First-principles data

Bi₂Ca₄Se (space group #122); r2SCAN+rVV10; mass density 5.26 g/cm^3; ΔE vs. competing phases 38 meV per atom; cohesive energy per atom 3.76 eV/atom
zirconium triselenide (ZrSe₃) (space group #11); r2SCAN+rVV10; mass density 5.66 g/cm^3; ΔE vs. competing phases -62 meV per atom; cohesive energy per atom 4.76 eV/atom
GaOCl (space group Pca21); r2SCAN+rVV10; mass density 3.44 g/cm^3; ΔE vs. competing phases 2 meV per atom; cohesive energy per atom 4.20 eV/atom
EuP₂Ru₂ (space group #139); r2SCAN; mass density 7.93 g/cm^3; cohesive energy per atom 5.38 eV/atom; density of states at the Fermi level 0.43 per eV per atom
S₃TaTeTl₃ (space group #160); r2SCAN+rVV10; mass density 6.96 g/cm^3; ΔE vs. competing phases 57 meV per atom; cohesive energy per atom 4.07 eV/atom
Cu₂GePbS₄ (space group #152); r2SCAN+rVV10; mass density 5.46 g/cm^3; ΔE vs. competing phases 34 meV per atom; cohesive energy per atom 3.91 eV/atom
C11b CuHf₂; r2SCAN+rVV10; mass density 12.71 g/cm^3; ΔE vs. competing phases -51 meV per atom; cohesive energy per atom 5.99 eV/atom; density of states at the Fermi level 0.47 per eV per atom
AcAs₂Cs₃O₇ (space group #156); r2SCAN; mass density 5.23 g/cm^3; ΔE vs. competing phases 4 meV per atom; cohesive energy per atom 4.58 eV/atom
thorium tritelluride (ThTe₃) (space group #11); r2SCAN+rVV10; mass density 7.15 g/cm^3; ΔE vs. competing phases -24 meV per atom; cohesive energy per atom 4.61 eV/atom [expt.: density 7.4 g/cm³ (monoclinic, pycnometric)]
cadmium iodate (Cd(IO₃)₂) (space group #15); r2SCAN+rVV10; mass density 6.02 g/cm^3; ΔE vs. competing phases 29 meV per atom; cohesive energy per atom 2.99 eV/atom [expt.: Cd(IO3)2 (phase not stated): density 6.48 g/cm³ (298 K)]
CsO₂RbZn (space group #12); r2SCAN; mass density 4.18 g/cm^3; cohesive energy per atom 3.12 eV/atom
KBaScGe2O7 (space group P-1); r2SCAN; mass density 4.61 g/cm^3; ΔE vs. competing phases 11 meV per atom; cohesive energy per atom 5.46 eV/atom
monoclinic sodium azide; r2SCAN+rVV10; mass density 2.00 g/cm^3; ΔE vs. competing phases -17 meV per atom; cohesive energy per atom 4.05 eV/atom [expt.: NaN3 (hexagonal, R-3m): density 1.846 g/cm³ (293 K)]
Sb₂Sc₂ThZr (space group #17); r2SCAN+rVV10; mass density 7.18 g/cm^3; cohesive energy per atom 5.17 eV/atom; density of states at the Fermi level 0.459 per eV per atom
Cu6Ga4S9 (space group Cm); r2SCAN; mass density 4.61 g/cm^3; ΔE vs. competing phases 44 meV per atom; cohesive energy per atom 3.82 eV/atom; density of states at the Fermi level 0.01 per eV per atom
NiReZr₂ (space group #225); r2SCAN+rVV10; mass density 10.39 g/cm^3; ΔE vs. competing phases 77 meV per atom; cohesive energy per atom 6.54 eV/atom; density of states at the Fermi level 0.53 per eV per atom
AgO₈SbV₂ (space group #12); LDA; mass density 4.61 g/cm^3
AlO₈ReW (space group #11); r2SCAN; mass density 5.47 g/cm^3; ΔE vs. competing phases 13 meV per atom; cohesive energy per atom 6.08 eV/atom
Co₂P₂Pb (space group #139); r2SCAN; mass density 7.78 g/cm^3; cohesive energy per atom 4.04 eV/atom; density of states at the Fermi level 0.377 per eV per atom
Pb3Te4 (space group R-3m); r2SCAN+rVV10; mass density 7.93 g/cm^3; cohesive energy per atom 3.03 eV/atom; density of states at the Fermi level 0.792 per eV per atom
I₄MgPb (space group #164); r2SCAN+rVV10; mass density 5.38 g/cm^3; ΔE vs. competing phases 21 meV per atom; cohesive energy per atom 2.74 eV/atom
ThNF (space group R-3m); r2SCAN+rVV10; mass density 9.03 g/cm^3; cohesive energy per atom 7.07 eV/atom
alpha-strontium aluminate; r2SCAN; mass density 3.56 g/cm^3; ΔE vs. competing phases -7 meV per atom; cohesive energy per atom 6.23 eV/atom
Cs2Pt5GaP2 (space group I4/mmm), no spin; r2SCAN+rVV10; mass density 9.10 g/cm^3; cohesive energy per atom 4.83 eV/atom; density of states at the Fermi level 0.266 per eV per atom